Simulation summary

Calculations on Ir<sub>2</sub>Ni<sub>3</sub>B<sub>2</sub> (C2/m) with DFT-r2SCAN yield an Im ε<sub>inter</sub> at ħω = 0.5 eV of 80, an Im ε<sub>inter</sub> at ħω = 0.75 eV of 73, an Im ε<sub>inter</sub> at ħω = 1 eV of 53, an Im ε<sub>inter</sub> at ħω = 1.25 eV of 38, an Im ε<sub>inter</sub> at ħω = 1.5 eV of 28 and an Im ε<sub>inter</sub> at ħω = 2 eV of 18. Calculations on ScCu4Zn2Al (R-3m) with DFT-r2SCAN yield an Im ε<sub>inter</sub> at ħω = 0.5 eV of 101, an Im ε<sub>inter</sub> at ħω = 0.75 eV of 52, an Im ε<sub>inter</sub> at ħω = 1 eV of 28, an Im ε<sub>inter</sub> at ħω = 1.25 eV of 16, an Im ε<sub>inter</sub> at ħω = 1.5 eV of 14 and an Im ε<sub>inter</sub> at ħω = 2 eV of 15. Calculations on Ba2Cu4InGe3 (P-4m2) with DFT-r2SCAN yield an Im ε<sub>inter</sub> at ħω = 0.5 eV of 54, an Im ε<sub>inter</sub> at ħω = 0.75 eV of 32, an Im ε<sub>inter</sub> at ħω = 1 eV of 24, an Im ε<sub>inter</sub> at ħω = 1.25 eV of 22, an Im ε<sub>inter</sub> at ħω = 1.5 eV of 17 and an Im ε<sub>inter</sub> at ħω = 2 eV of 11. Calculations on Sr2CuAg2 (C2/m) with DFT-r2SCAN yield an Im ε<sub>inter</sub> at ħω = 3 eV of 4.6 and an Im ε<sub>inter</sub> at ħω = 5 eV of 2.1. With DFT-r2SCAN, we obtain for ZnNi<sub>4</sub>Sr<sub>2</sub>As<sub>3</sub> (P-4m2) an Im ε<sub>inter</sub> at ħω = 3 eV of 5.4 and an Im ε<sub>inter</sub> at ħω = 5 eV of 6.9. With DFT-r2SCAN, we obtain for Pd<sub>8</sub>Zr (I4/mmm) an Im ε<sub>inter</sub> at ħω = 3 eV of 19 and an Im ε<sub>inter</sub> at ħω = 5 eV of 6.4. With DFT-r2SCAN, we obtain for Cu<sub>2</sub>La<sub>3</sub>Ca (Pmc2<sub>1</sub>) an Im ε<sub>inter</sub> at ħω = 3 eV of 7.8 and an Im ε<sub>inter</sub> at ħω = 5 eV of 5.2. Calculations on Sn<sub>3</sub>Pd<sub>2</sub>RhYLa<sub>2</sub> (Amm2) with DFT-r2SCAN yield an Im ε<sub>inter</sub> at ħω = 3 eV of 15 and an Im ε<sub>inter</sub> at ħω = 5 eV of 8.6.